Calculated properties

According to r2SCAN+rVV10, Co_3 on a bare (110)-oriented rutile TiO$_2$ substrate (energetically best mounded or standing shape) (remark: the lowest form lies wholly beneath the top layer; depends on the slab's thickness) has a minimum intra-cluster Co-Co bond length of 2.27 angstrom, a shortest bond length to surface O of 2.01 angstrom, a Q$_{Bader}$ of the cluster of 1.26 e, a m$_s$ of the cluster (Hirshfeld, net) of 6.3 μB and a cluster–support adhesion energy, E$_{adh}$ (gas-phase cluster fixed in the adsorbed geometry as reference, positive for binding) of 5.09 eV.